DFT (r2SCAN) gives tetragonal SrAg2In6 [P4/mmm, no. 123] an absorption of a small sphere in water (400 to 700 nm) of 7.7 μm²/μm³ and an absorption of a small sphere in water (700 to 1350 nm) of 1.8 μm²/μm³.